Calculated properties

- W8Mo5Te26 (Ama2), neutral Te vacancy: r2SCAN+rVV10 ΔM_tot per vacancy 0.00 Bohr magnetons
- PbSnTe2 (Pmc21), neutral Sn vacancy: r2SCAN+rVV10 ΔM_tot per vacancy 0.00 Bohr magnetons
- TlZr4C2 (P6_3/mmc), neutral V_C center: DFT-r2SCAN ΔM_tot per vacancy 0.63 Bohr magnetons
- NbCuCs2Te4 (C2), neutral V_Cu center: DFT-r2SCAN ΔM_tot per vacancy 0.00 Bohr magnetons